Calculated properties

a mean-field microkinetic model on optB88-vdW//rev-vdW-DF2 (worse than guessing on published processes) predicts that thermal ALD of CuAl2 on Al/Cu-terminated θ-CuAl2(101) from [Cu(iPr-amd)]2, then Al(N(CH3)2)3, then H2 (doses: 10 Pa for 2 s then 100 Pa for 10 s then 100 Pa for 10 s, with 5 s purges, iPr-amd: N,N'-diisopropylacetamidinate) (remark: this model missed its lab check; growth from the precursor alone may be false; the precursor already loosens a ligand as it lands; the model has no sink for the precursor's carbon, so any that stays limits growth; saturation is unsure, as dense layers rebuild the surface; no growth of CuAl2, with solid AlN favoured; that may be false, as this functional puts deposition too far uphill) has a net GPC (Al, 200 °C) of 0.00 atoms/nm² and a net GPC (Cu, 200 °C) of 0.037 atoms/nm².